Computed values

formula, space group, system, method, remark, result
φ-AgIn2, -, at p = 1 GPa, PBEsol, -, average DOS within approximately ±0.2 eV of the Fermi level 0.387 states/eV per atom
ordered Si0.5Ge0.5O2, "C2/c, no. 15", -, mBEEF, doubtful: it includes the strain energy of another functional's geometry, mixing enthalpy with respect to C2/c SiO2 and C2/c GeO2 12.65 meV per atom
In3GaPSb3, Pm, -, SevenNet-l3i5 (machine-learned potential), -, Debye temperature Θ_D from the average sound velocity 185.5 K
SrS3, P-421m, -, HSE06, -, formation enthalpy -1.1 eV/atom